DFT-r2SCAN predicts that a (010) slab of Sr3Al2Sn4 (C2/m) (4.5 Å film) has an ionization potential of 3.58 eV.
SOGGA gives the (100) surface of Na2CN2 (C2/m) (14.2 Å film) an ionization potential of 3.99 eV.
DFT-HSE06 predicts that a (110) film of Cs2LiFeCl6 (about 14 Å thick, with Br for the outermost Cl) has an ionization potential of 6.77 eV.
DFT-PBEsol gives a (0001) slab of corundum-type indium oxide (R-3c) (7.3 Å film) an ionization potential of 6.77 eV. In experiments on In2O3 (Ia-3), the ionisation energy is 8.15 eV.
LAK gives a 2D form of Te2As2Se (R-3m) (2 layers) an ionization potential of 4.70 eV.
vdW-DF2 predicts that a (100) slab of SrInN (P4/nmm) (7.7 Å film) has an ionization potential of 2.92 eV.
DFT (LDA) predicts that a (100) slab of magnesium sesquicarbide (Mg2C3) (C2/m) (4.7 Å film) has an ionization potential of 4.60 eV.
DFT-HSE06 gives the (100) surface of Tl3SeF (P21/m) (15.2 Å film) an ionization potential of 3.98 eV.